{"formula": "beta-gallia", "case": "point defect Zn_i, q = +2, without phonon-carrier scattering, orientational average", "xc": "PBEsol (partly with r2SCAN force constants) + T-matrix and Boltzmann transport", "remark": "the same calculation in r2SCAN missed its lab check on dopants that give free carriers; the defect's scattering is probably a little low", "phononic thermal conductivity at 300 K with 1 × 10¹⁷ defects per cubic centimeter [W m⁻¹ K⁻¹]": 17.0, "lattice component of the thermal conductivity at 300 K with 1 × 10¹⁸ defects per cm³ [W m⁻¹ K⁻¹]": 16.9, "kL (300 K, defect conc. 1e19 cm⁻³) [W m⁻¹ K⁻¹]": 16.1, "κL at 300 K with 1 × 10²⁰ defects/cm³ [W m⁻¹ K⁻¹]": 12.3, "phonon thermal conductivity at 300 K and a defect density of 1 × 10²¹ cm⁻³ [W m⁻¹ K⁻¹]": 6.26}
{"formula": "3C-SiC", "sg": "F-43m", "case": "interstitial Co, charge -1, no free-carrier scattering", "xc": "HSE06 (partly with r2SCAN force constants) + T-matrix and Boltzmann transport", "remark": "the same calculation in r2SCAN missed its lab check on dopants that give free carriers; the defect's scattering is probably a little low; may not be converged in the phonon mesh", "phononic thermal conductivity at 300 K with 1 × 10¹⁷ defects per cubic centimeter [W m⁻¹ K⁻¹]": 539, "lattice component of the thermal conductivity at 300 K with 1 × 10¹⁸ defects per cm³ [W m⁻¹ K⁻¹]": 518, "kL (300 K, defect conc. 1e19 cm⁻³) [W m⁻¹ K⁻¹]": 421, "κL at 300 K with 1 × 10²⁰ defects/cm³ [W m⁻¹ K⁻¹]": 239, "phonon thermal conductivity at 300 K and a defect density of 1 × 10²¹ cm⁻³ [W m⁻¹ K⁻¹]": 93.8}